We ran DFT-PBEsol on AlIn₃N₆Sc₂ (Pm) (uniaxial strain ε = -1% along [100]) and found that its harmonic mean of the directional hole effective masses is 0.670 m0, its strain-induced change in total energy is 1.110 meV/atom and its σ (uniaxial, tension positive) is -3.010 GPa.
When InB2N2P (Cm) is calculated with DFT (LDA), the harmonic mean of the directional hole effective masses is 1.025 m0.
When gallium antimonate (P3₁21) (in the unit cell of GaAsO₄) is calculated with DFT (LDA), the harmonic mean of the directional hole effective masses is 4.816 m0.
We ran rev-vdW-DF2 on hexagonal boron nitride (uniaxial strain ε = +2% along [0001]) (remark: doubtful) and found that its harmonic mean of the directional hole effective masses is 1.013 m0.
When ordered Sn₀.₂₅Si₀.₇₅C (P-43m) is calculated with DFT-PBE, the harmonic mean of the directional hole effective masses is 0.597 m0, the polycrystalline shear modulus in the Voigt-Reuss-Hill approximation is 145.9 GPa, the aggregate Young's modulus Y (VRH) is 347.2 GPa, the elastic constant C11 is 322.6 GPa and the elastic constant C12 is 118.6 GPa.
We ran DFT-PBEsol on an ultrathin sheet of Bi₄GeSnTe₈ and found that its harmonic mean of the directional hole effective masses is 0.562 m0.
When gallium phosphide is calculated with DFT-r2SCAN, the harmonic mean of the directional hole effective masses is 0.227 m0 and the melting point is 1752 K. As measured, GaP (F-43m) has a hole mass of 0.6 m_e (cubic) and a melting point of 1480 °C (zinc blende).
When GeZnSSe (P-6m2) is calculated with rev-vdW-DF2, the harmonic mean of the directional hole effective masses is 0.677 m0.
When Hf₄S₅Se₂Te (Cm) is calculated with DFT-r2SCAN, the harmonic mean of the directional hole effective masses is 0.420 m0.
We ran GFN1-xTB (tight binding) on GeSi9 (R3m) and found that its harmonic mean of the directional hole effective masses is 0.288 m0, its polycrystalline shear modulus in the Voigt-Reuss-Hill approximation is 45.38 GPa, its aggregate Young's modulus Y (VRH) is 115.2 GPa, its elastic constant C11 is 150.7 GPa and its elastic constant C12 is 53.43 GPa.
When thortveitite-type indium disilicate (uniaxial strain ε = -1.2% along [100]) is calculated with DFT-PBEsol (remark: doubtful), the harmonic mean of the directional hole effective masses is 2.023 m0.
We ran DFT-PBEsol on gamma-silicon nitride (remark: doubtful) and found that its harmonic mean of the directional hole effective masses is 0.762 m0.
When Al₃As₅In₃P (P3m1) (biaxial ε∥ = -1.5%, (0001) plane) is calculated with DFT (LDA), the harmonic mean of the directional hole effective masses is 0.140 m0, the strain-induced change in total energy is 5.133 meV/atom and the mean in-plane stress σ∥ (positive = tensile) is -2.251 GPa.
When MgSSeZn (P3m1) (biaxial ε∥ = +2.4%, (0001) plane) is calculated with GLLB-SC, the harmonic mean of the directional hole effective masses is 0.432 m0.
We ran optB88-vdW on MoS₃SeW (P3m1) (+2% biaxial strain parallel to (0001), zero out-of-plane strain) and found that its harmonic mean of the directional hole effective masses is 0.726 m0, its strain-induced change in total energy is 12.35 meV/atom and its mean in-plane stress σ∥ (positive = tensile) is 4.998 GPa.
We ran DFT-PBEsol on ordered MgSe₀.₇₅Te₀.₂₅ (P3m1) and found that its harmonic mean of the directional hole effective masses is 0.498 m0.
When In₃N₈Sc₄Y (Pm) (+2% biaxial strain parallel to (001), zero out-of-plane strain) is calculated with revPBE, the harmonic mean of the directional hole effective masses is 0.540 m0.
When FLiOPb (P4/nmm) is calculated with DFT-PBE, the harmonic mean of the directional hole effective masses is 1.206 m0.
We ran DFT-r2SCAN on cesium bismuth molybdate (P-3m1) (in the unit cell of CsInMo₂O₈) (remark: doubtful) and found that its harmonic mean of the directional hole effective masses is 1.807 m0.
When Al₂Ga₃N₆Sc (P3m1) is calculated with DFT-PBEsol, the harmonic mean of the directional hole effective masses is 0.825 m0.
When GeSi₂ (Cm) (under an applied pressure of 6 GPa) is calculated with DFT-PBE, the harmonic mean of the directional hole effective masses is 0.216 m0.
When zirconium disulfide (P2₁/c) (biaxial ε∥ = -1.6%, (010) plane) is calculated with GFN1-xTB (tight binding), the harmonic mean of the directional hole effective masses is 0.766 m0, the strain-induced change in total energy is 2.269 meV/atom and the mean in-plane stress σ∥ (positive = tensile) is -1.061 GPa.
When NaBeAs (F-43m) is calculated with AM05, the harmonic mean of the directional hole effective masses is 0.217 m0 and the ΔE (vs. P63/mmc phase) is 305.4 meV/atom.
When BaFCl (P4/nmm) is calculated with PBEsol+D3, the harmonic mean of the directional hole effective masses is 1.512 m0.
When MoSe₂Te₂W (Cm) (uniaxial strain ε = -2.4% along [010]) is calculated with DFT (LDA) (remark: doubtful), the harmonic mean of the directional hole effective masses is 1.798 m0.
When ordered In₀.₇₅Ga₀.₂₅P (R3m) (uniaxial strain ε = +1.5% along [0001]) is calculated with DFT (LDA), the harmonic mean of the directional hole effective masses is 0.117 m0.
When an ultrathin sheet of ordered WTe₀.₅Se₁.₅ is calculated with PW91, the harmonic mean of the directional hole effective masses is 0.468 m0.
We ran vdW-DF-cx on O₆PbSrTi₂ (P4/mmm) (biaxial ε∥ = -3%, (001) plane) (remark: doubtful) and found that its harmonic mean of the directional hole effective masses is 0.715 m0.
We ran DFT-PBE on GaLa₂O₆Sc (P4/mmm) (remark: doubtful) and found that its harmonic mean of the directional hole effective masses is 0.797 m0.
We ran WC on LiNa₅S₆ (Amm2) and found that its harmonic mean of the directional hole effective masses is 0.972 m0.
When Al₃As₃Ga₂P₂ (R3m) is calculated with DFT-PBE, the harmonic mean of the directional hole effective masses is 0.210 m0.
We ran DFT (LDA) on Bi3InS3Se3 (R3m) (-2% biaxial strain in the (001) plane) and found that its harmonic mean of the directional hole effective masses is 0.562 m0.